Simulation summary

Task: estimate the DFT (r2SCAN) result for Au5Sb7 (P-3m1).
Answer: average volume per atom 24.8 Å^3/atom

Q: What does DFT (r2SCAN) give for TiTa2O4N2 (P4_2/mnm)?
A: The average volume per atom is 11.4 Å^3/atom.